We ran AM05 on the (10-11) facet of Cu2 La1 (space group P6/mmm) (5.3 Å thin film) and found that its work function is 1.55 eV.